Computed values

Hg1 S2 Tl2 in No. 64 was studied in rev-vdW-DF2, where its magnetization M equals 0.00 μB/atom.

Na2 O10 Te2 U1 in No. 12 was studied in HSE06, where its computed minimum direct band gap equals 4.02 eV.

K2IrF6 in P-3m1 was studied in r2SCAN, where its density equals 4.83 g/cc, its energy above the convex hull of competing phases equals -71 meV atom⁻¹ and its cohesive energy (E$_{coh}$) equals 3.99 eV/atom.

CaAu4Zn2 in I4/mmm was studied in r2SCAN, where its density equals 12.46 g/cc, its energy above the convex hull of competing phases equals -7 meV atom⁻¹, its cohesive energy (E$_{coh}$) equals 3.17 eV/atom and its total DOS at the Fermi energy equals 0.29 per eV per atom.

Sr2Fe3RhSi4 in P-4m2 was studied in r2SCAN, where its magnetization M equals 0.00 μB/atom.

Within r2SCAN+U, F6 Li1 Mo1 Rb2 in No. 225 (remark: the magnetic order is undecided) is found to have a largest site-resolved magnetic moment of 1.75 μ_B, a saturation magnetization of 0.00 T and an energy advantage of parallel spin alignment over the best alternative arrangement of 0.0 meV per magnetic atom.

EuB2O3F2 in P63cm was studied in r2SCAN (remark: the magnetic order is undecided), where its largest site-resolved magnetic moment equals 6.81 μ_B, its saturation magnetization equals 1.03 T and its energy advantage of parallel spin alignment over the best alternative arrangement equals 0.0 meV per magnetic atom.

Br1 N1 O2 in No. 62 was studied in r2SCAN+rVV10, where its density equals 2.88 g/cc, its energy above the convex hull of competing phases equals 74 meV atom⁻¹ and its cohesive energy (E$_{coh}$) equals 3.09 eV/atom.